According to transition-state theory on r2SCAN+rVV10, a single Mo adatom on Al(111) under 3% of biaxial tension (remark: not checked against measurements; functionals disagree on its spin; the prefactor is assumed, and may be tenfold off) has a rate per path of exchange with a surface atom (25 °C) of 1.7e+10 s⁻¹, a rate per path of exchange with a surface atom (100 °C) of 6.1e+10 s⁻¹ and a rate per path of exchange with a surface atom (250 °C) of 2.6e+11 s⁻¹.
At the transition-state theory on RPBE with r2SCAN+rVV10's prefactor level, a single Cr adatom on Cu(110) (remark: the same calculation in r2SCAN+rVV10 missed its lab check on barriers; the prefactor is assumed, and may be tenfold off) shows a rate per path of exchange with a surface atom (25 °C) of 1.6e+08 s⁻¹, a rate per path of exchange with a surface atom (100 °C) of 1.1e+09 s⁻¹, a rate per path of exchange with a surface atom (250 °C) of 9.3e+09 s⁻¹ and a rate per path of exchange with a surface atom (400 °C) of 3.1e+10 s⁻¹.
According to transition-state theory on RPBE with r2SCAN+rVV10's prefactor, a Pd monomer on Au(100) (remark: the same calculation in r2SCAN+rVV10 missed its lab check on barriers; the prefactor is assumed, and may be tenfold off) has a rate per path of exchange with a surface atom (25 °C) of 8.2e+07 s⁻¹, a rate per path of exchange with a surface atom (100 °C) of 6.8e+08 s⁻¹, a rate per path of exchange with a surface atom (250 °C) of 7.6e+09 s⁻¹ and a rate per path of exchange with a surface atom (400 °C) of 2.9e+10 s⁻¹.
At the transition-state theory on r2SCAN+rVV10 level, an isolated W adatom on Mo(110) with 25% Mg in the top layer (remark: not checked against measurements; the added element's arrangement is assumed; the prefactor is assumed, and may be tenfold off) shows a rate per path of exchange with a surface atom (25 °C) of 6.5e-25 s⁻¹, a rate per path of exchange with a surface atom (100 °C) of 1.8e-17 s⁻¹, a rate per path of exchange with a surface atom (250 °C) of 5.2e-09 s⁻¹ and a rate per path of exchange with a surface atom (400 °C) of 0.00026 s⁻¹.
According to transition-state theory on PBEsol with r2SCAN+rVV10's prefactor, a Si monomer on Ta(100) (remark: the same calculation in r2SCAN+rVV10 missed its lab check on barriers; the prefactor is assumed, and may be tenfold off) has a rate per path of exchange with a surface atom (25 °C) of 1.3e-28 s⁻¹, a rate per path of exchange with a surface atom (100 °C) of 2.1e-20 s⁻¹, a rate per path of exchange with a surface atom (250 °C) of 4.6e-11 s⁻¹ and a rate per path of exchange with a surface atom (400 °C) of 7e-06 s⁻¹.
At the transition-state theory on RPBE with PBEsol's prefactor level, a Bi monomer on Pd(100) (remark: the same calculation in r2SCAN+rVV10 missed its lab check on barriers; the program warned about an electronic state; the slab's magnetism may be an artefact; the prefactor is assumed, and may be tenfold off) shows a rate per path of exchange with a surface atom (25 °C) of 5.9e-05 s⁻¹, a rate per path of exchange with a surface atom (100 °C) of 0.12 s⁻¹, a rate per path of exchange with a surface atom (250 °C) of 770 s⁻¹ and a rate per path of exchange with a surface atom (400 °C) of 97000 s⁻¹.
According to transition-state theory on PBEsol, a single Ge adatom on Rh(110) (remark: the same calculation in r2SCAN+rVV10 missed its lab check on barriers; the prefactor is assumed, and may be tenfold off) has a rate per path of exchange with a surface atom (25 °C) of 0.00059 s⁻¹, a rate per path of exchange with a surface atom (100 °C) of 0.77 s⁻¹, a rate per path of exchange with a surface atom (250 °C) of 2700 s⁻¹ and a rate per path of exchange with a surface atom (400 °C) of 250000 s⁻¹.
According to transition-state theory on RPBE with PBEsol's prefactor, an Al monomer on Ir(110) (remark: the same calculation in r2SCAN+rVV10 missed its lab check on barriers; the prefactor is assumed, and may be tenfold off) has a rate per path of exchange with a surface atom (25 °C) of 0.017 s⁻¹, a rate per path of exchange with a surface atom (100 °C) of 12 s⁻¹, a rate per path of exchange with a surface atom (250 °C) of 22000 s⁻¹ and a rate per path of exchange with a surface atom (400 °C) of 1.4e+06 s⁻¹.